Calculated properties

Formula	Case	Method	Remark	Result
gaseous MoBr5⁺	singlet, cation of: molybdenum pentabromide	ωB97X-D3(BJ)	a ground state's spin is unsure	shortest distance from the central molybdenum atom to a ligand bromine atom 2.273 Å; largest Mo–Br separation between centre and ligand 2.361 Å; smallest ∠(Br–Mo–Br) 86 deg; largest bromine–molybdenum–bromine bond angle 151 deg
gaseous [MoBr4]2	-	PBE0-D3(BJ)	a ground state's spin is unsure	shortest Mo-Br distance, centre to ligand 2.377 Å; r_max(Mo–Br), central atom to ligand 2.755 Å; IAO partial charge of the central Mo atom 0.92 e; Bader charge of the central Mo atom 1.61 e; distance between the two central atoms 3.955 Å